Simulation summary

gaseous MoOCl(NEtMe), name: chloro(ethylmethylamido)oxomolybdenum by G0W0@ωB97X-D3(BJ)//ωB97X-D3(BJ) (remark: not checked against measurements; a ground state's spin is unsure) → binding energy of occupied level 19, counted from the highest, with levels of like energy grouped 16.4 eV, binding energy of occupied level 20, counted from the highest, with levels of like energy grouped 16.6 eV, binding energy of occupied level 21, counted from the highest, with levels of like energy grouped 20.1 eV, binding energy of occupied level 22, counted from the highest, with levels of like energy grouped 22.1 eV, binding energy of occupied level 23, counted from the highest, with levels of like energy grouped 23.8 eV, binding energy of occupied level 24, counted from the highest, with levels of like energy grouped 24.6 eV
gaseous Mo(NtBu)2(OH)2, name: bis(tert-butylimido)dihydroxomolybdenum by G0W0@ωB97X-D3(BJ)//ωB97X-D3(BJ) (remark: not checked against measurements) → binding energy of occupied level 19, counted from the highest, with levels of like energy grouped 22.8 eV, binding energy of occupied level 20, counted from the highest, with levels of like energy grouped 26.7 eV, binding energy of occupied level 21, counted from the highest, with levels of like energy grouped 29.7 eV
gaseous Ru(CO)4(PF3), name: tetracarbonyl(trifluorophosphine)ruthenium by G0W0@ωB97X-D3(BJ)//ωB97X-D3(BJ) (remark: not checked against measurements) → binding energy of occupied level 19, counted from the highest, with levels of like energy grouped 19.9 eV, binding energy of occupied level 20, counted from the highest, with levels of like energy grouped 22.5 eV, binding energy of occupied level 21, counted from the highest, with levels of like energy grouped 35.2 eV, binding energy of occupied level 22, counted from the highest, with levels of like energy grouped 38.2 eV, binding energy of occupied level 23, counted from the highest, with levels of like energy grouped 39.6 eV
gaseous Ir(EtCp)(C2H4), name: (ethylcyclopentadienyl)(ethylene)iridium by G0W0@ωB97X-D3(BJ)//ωB97X-D3(BJ) (remark: not checked against measurements) → binding energy of occupied level 19, counted from the highest, with levels of like energy grouped 18.6 eV, binding energy of occupied level 20, counted from the highest, with levels of like energy grouped 20.6 eV, binding energy of occupied level 21, counted from the highest, with levels of like energy grouped 22.5 eV, binding energy of occupied level 22, counted from the highest, with levels of like energy grouped 23.1 eV, binding energy of occupied level 23, counted from the highest, with levels of like energy grouped 24.9 eV, binding energy of occupied level 24, counted from the highest, with levels of like energy grouped 27.4 eV
gaseous Co(SiCl3)(CO)4, name: tetracarbonyl(trichlorosilyl)cobalt by G0W0@ωB97X-D3(BJ)//ωB97X-D3(BJ) (remark: not checked against measurements) → binding energy of occupied level 19, counted from the highest, with levels of like energy grouped 25.1 eV, binding energy of occupied level 20, counted from the highest, with levels of like energy grouped 26.2 eV, binding energy of occupied level 21, counted from the highest, with levels of like energy grouped 35.5 eV
gaseous Cu(acac)(C2H4), name: (acetylacetonato)(ethylene)copper by G0W0@ωB97X-D3(BJ)//ωB97X-D3(BJ) (remark: not checked against measurements) → binding energy of occupied level 19, counted from the highest, with levels of like energy grouped 16.5 eV, binding energy of occupied level 20, counted from the highest, with levels of like energy grouped 17.2 eV, binding energy of occupied level 21, counted from the highest, with levels of like energy grouped 18.9 eV, binding energy of occupied level 22, counted from the highest, with levels of like energy grouped 19.9 eV, binding energy of occupied level 23, counted from the highest, with levels of like energy grouped 22.2 eV, binding energy of occupied level 24, counted from the highest, with levels of like energy grouped 23.6 eV
gaseous InMe(Me-amd), name: (N,N'-dimethylacetamidinato)(methyl)indium by G0W0@ωB97X-D3(BJ)//ωB97X-D3(BJ) (remark: not checked against measurements) → binding energy of occupied level 19, counted from the highest, with levels of like energy grouped 22.6 eV, binding energy of occupied level 20, counted from the highest, with levels of like energy grouped 23.2 eV, binding energy of occupied level 21, counted from the highest, with levels of like energy grouped 23.3 eV, binding energy of occupied level 22, counted from the highest, with levels of like energy grouped 23.4 eV, binding energy of occupied level 23, counted from the highest, with levels of like energy grouped 23.7 eV, binding energy of occupied level 24, counted from the highest, with levels of like energy grouped 26.4 eV
gaseous GaH(OiPr), name: hydrido(isopropoxo)gallium by G0W0@ωB97X-D3(BJ)//ωB97X-D3(BJ) (remark: not checked against measurements) → binding energy of occupied level 19, counted from the highest, with levels of like energy grouped 26.3 eV, binding energy of occupied level 20, counted from the highest, with levels of like energy grouped 30.2 eV
gaseous Ru(allyl)Br(CO), name: (allyl)bromo(carbonyl)ruthenium by G0W0@ωB97X-D3(BJ)//ωB97X-D3(BJ) (remark: not checked against measurements) → binding energy of occupied level 19, counted from the highest, with levels of like energy grouped 26.2 eV, binding energy of occupied level 20, counted from the highest, with levels of like energy grouped 34.5 eV
gaseous Fe(dmbd)(CO)2, name: dicarbonyl(2,3-dimethylbutadiene)iron by G0W0@ωB97X-D3(BJ)//ωB97X-D3(BJ) (remark: not checked against measurements; a ground state's spin is unsure) → binding energy of occupied level 19, counted from the highest, with levels of like energy grouped 14.5 eV, binding energy of occupied level 20, counted from the highest, with levels of like energy grouped 14.7 eV, binding energy of occupied level 21, counted from the highest, with levels of like energy grouped 14.7 eV, binding energy of occupied level 22, counted from the highest, with levels of like energy grouped 14.8 eV, binding energy of occupied level 23, counted from the highest, with levels of like energy grouped 15.4 eV, binding energy of occupied level 24, counted from the highest, with levels of like energy grouped 15.7 eV
gaseous MoF5(SMe), name: pentafluoro(methanethiolato)molybdenum by G0W0@ωB97X-D3(BJ)//ωB97X-D3(BJ) (remark: not checked against measurements) → binding energy of occupied level 19, counted from the highest, with levels of like energy grouped 21.5 eV, binding energy of occupied level 20, counted from the highest, with levels of like energy grouped 25.4 eV, binding energy of occupied level 21, counted from the highest, with levels of like energy grouped 35.9 eV, binding energy of occupied level 22, counted from the highest, with levels of like energy grouped 36.8 eV
gaseous SiCl2(NMe2), name: dichloro(dimethylamido)silicon by G0W0@ωB97X-D3(BJ)//ωB97X-D3(BJ) (remark: not checked against measurements) → binding energy of occupied level 19, counted from the highest, with levels of like energy grouped 23.5 eV, binding energy of occupied level 20, counted from the highest, with levels of like energy grouped 25.0 eV, binding energy of occupied level 21, counted from the highest, with levels of like energy grouped 25.6 eV, binding energy of occupied level 22, counted from the highest, with levels of like energy grouped 28.5 eV